{"formula": "AlZr3N2", "sg": "P6_3/mmc", "xc": "r²SCAN+rVV10", "ΔEf [eV per atom]": -1.47}
{"formula": "ZrSnO3", "sg": "Pbam", "xc": "HSE06", "ΔEf [eV per atom]": -2.49}
{"formula": "Ti5In2Al", "sg": "I4/mmm", "xc": "r²SCAN+rVV10", "volume [A^3/atom]": 17.8}
{"formula": "ScMoB2", "sg": "Amm2", "xc": "r²SCAN", "ΔEf [eV per atom]": -0.62}
{"formula": "Ga24Ge5SiO48", "sg": "P2/m", "xc": "r²SCANh", "volume [A^3/atom]": 10.7}
{"formula": "Ca3PdGe3(021) surface", "sg": "Cmcm", "xc": "r²SCAN", "remark": "on (021), with the saddle 0.08 eV below the gas", "Ea(H2(g) dissociative adsorption, r2SCAN) [eV]": 0}
{"formula": "Zn4BeS5(100) surface", "sg": "I-4m2", "xc": "r²SCAN", "γ_surf [J/m²]": 0.55}
{"formula": "KGeAs(10-10) surface", "sg": "P6_3mc", "xc": "r²SCAN", "γ_surf [J/m²]": 0.49}